Calculated properties

r2SCAN predicts that hexagonal AgCu2Mg3Y3 in #189 has a 400–700 nm absorption cross section per volume of a sphere in water in the small-particle limit of 24 μm²/μm³ and a 700–1350 nm absorption cross section per volume of a sphere in water in the small-particle limit of 5.9 μm²/μm³.
r2SCAN+rVV10 gives triclinic C3H3O2N4I in #2 an average electron effective mass of 5.80 m₀.